DFT results

Compound; Space group; Functional; Result
RbKMg2As2; P4mm; r2SCAN+rVV10; effective mass of electrons 0.18 m₀
MnSnSb; Fmmm; r²SCAN; "elastic constant C11 87.3 GPa; elastic constant C12 44.2 GPa; elastic constant C13 35.4 GPa; elastic constant C22 118 GPa; elastic constant C23 29.4 GPa; elastic constant C33 110 GPa"